tetragonal Pb6CdTe7 (I4/mmm, No. 139), neutral Te vacancy (V_Te) (site 2 of 4), 28 atoms/cell by HSE => calculated energy separation between the highest filled and lowest empty states 0.136 eV
orthorhombic IrGeP (Pmn21, No. 31), neutral Ge-on-P antisite defect (Ge_P), 24 atoms/cell by optB88-vdW => calculated energy separation between the highest filled and lowest empty states 0.000 eV
trigonal YPdAs (P31m, No. 157), neutral Pd vacancy (V_Pd), 27 atoms/cell by LDA => calculated energy separation between the highest filled and lowest empty states 0.000 eV
In4AsSb3 (I-42m), neutral As-on-Sb antisite (site 1 of 2), 32-atom cell by HSE => calculated energy separation between the highest filled and lowest empty states 0.087 eV
WGa4 (Im-3m), neutral W-on-Ga antisite, 25-atom cell by TM => calculated energy separation between the highest filled and lowest empty states 0.000 eV
zinc-blende InN, As on the In site (As_In), on 1 of 16 sublattice sites by HSE => calculated energy separation between the highest filled and lowest empty states 0.000 eV
triclinic InGa6AsSb6 (P1, No. 1) by r²SCAN => calculated energy separation between the highest filled and lowest empty states 0.000 eV
tetragonal MgCd2ZnSe4 (P-42m, No. 111), neutral interstitial Cd (Cd_i), 32 atoms/cell by DD-r²SCANH => calculated energy separation between the highest filled and lowest empty states 1.554 eV
monoclinic CaGeP2O8 (C2/c, No. 15), neutral interstitial P (P_i), 48 atoms/cell by LC-ωPBE => calculated energy separation between the highest filled and lowest empty states 7.466 eV, net spin magnetisation per cell 1 μ_B, max. atomic spin moment ms 0.268 μ_B
tetragonal CdHg3Te4 (I-42m, No. 121) by r²SCAN => calculated energy separation between the highest filled and lowest empty states 0.000 eV
triclinic Ga5AlP5As (P1, No. 1), neutral P vacancy (V_P) (site 5 of 5), 24 atoms/cell by GGA-PBEsol => calculated energy separation between the highest filled and lowest empty states 0.000 eV
trigonal In3AlAs2Sb2 (P3m1, No. 156), Te on the Sb site (Te_Sb) (site 2 of 2), on 1 of 8 sublattice sites by HSE => calculated energy separation between the highest filled and lowest empty states 0.000 eV
Pb2CdSnTe4 (P2/m), As substituting for Te (next to 1 Cd, 3 Pb and 2 Sn), 6.25% As by HSE => calculated energy separation between the highest filled and lowest empty states 0.000 eV
trigonal In2NP (P3m1, No. 156), C on the N site (C_N) (site 1 of 3), on 1 of 9 sublattice sites by TM => calculated energy separation between the highest filled and lowest empty states 0.000 eV
Hg3ZnSe2Te2 (Pm) by GGA-PBEsol => calculated energy separation between the highest filled and lowest empty states 0.000 eV
tetragonal Al4P2AsSb (I-4, No. 82), neutral Al-on-As antisite defect (Al_As), 40 atoms/cell by HSE => calculated energy separation between the highest filled and lowest empty states 0.616 eV